Simulation summary

WC gives a 2D sheet of VSnSe4 (uniaxially strained in-plane by +2%, normal to a shortest lattice vector, remaining dimensions unchanged) (remark: doubtful) a net magnetic moment of 0.13 μB/atom.
LDA gives zinc-blende GaP [F-43m] (+1.5% shear strain between [110] and [001]) a hole mass (harmonic mean over directions) of 0.212 m_e. Measurements on unstrained GaP (F-43m) find a hole mass of 0.5 m_e (mean value).
LDA predicts that Mn3Co3Pt2 [P4mm] (+1% biaxial strain in the (001) plane) (remark: not the ground state) has a net magnetic moment of 2.01 μB/atom.
PBEsol predicts that Yb2Ti2O7 [Fd-3m] (+1.5% biaxial strain in the (001) plane) has a density of 7.334 g/cm³, a mean distance to the nearest neighbour of 2.013 Å, a shortest distance from Ti to its first shell of neighbours of 1.952 Å, a longest distance from Ti to its first shell of neighbours of 1.961 Å and a strain normal to the (001) plane of -0.990 %. Measurements on unstrained Yb2Ti2O7 (Fd-3m) find a density of 7310 kg/m³.
revPBE gives SrAl2HfO6 [R32] a mean electron effective mass of 0.64 m_e.
r²SCAN predicts that Ge2Si3 [C2/m] ((001) biaxial strain, ε = +2%) has a longest distance from Si to its first shell of neighbours of 2.440 Å and a strain normal to the (001) plane of -1.106 %.
PBE gives TiPdGe [P-62m] a density of states within about 0.2 eV of the Fermi level of 0.472 states/eV per atom.
PBE+U predicts that Gd3Cu11B4 [P6/mmm] has a largest spin moment on one atom of 7.030 μB.
r²SCAN predicts that CdTe has a calculated smallest direct gap of 1.180 eV. In experiments on CdTe (F-43m), the band gap is 1.5 eV (bulk).
r²SCAN gives Hf4In2CN [P-3m1] (remark: doubtful: it includes the strain energy of another functional's geometry) a formation energy of -1.02 eV/atom.
rev-vdW-DF2 gives SnSb2Se2Te2 [R3m] a lattice constant a of 4.237 Å, a lattice constant c of 40.16 Å, a density of 6.187 g/cm³, a mean distance to the nearest neighbour of 2.938 Å, a shortest distance from Se to its first shell of neighbours of 2.842 Å and a longest distance from Se to its first shell of neighbours of 3.239 Å.
MACE-MPA-0 (machine-learned potential) predicts that Sr2HfZrO6 [Pmm2] has a shear modulus (Hill average) of 59.92 GPa and a Young's modulus (Hill average) of 157.6 GPa.